First-principles data

r2SCAN predicts that tetragonal La₈O₈Te₃Se (P4/mmm, tetragonal) has an ε∞ of 6.02, a lattice contribution to the permittivity ε_latt of 17.4, an index of refraction of 2.45, an optical birefringence of 0.176, a sub-bandgap reflectance of 0.177 and an αel of 65.8 Å³ per formula unit.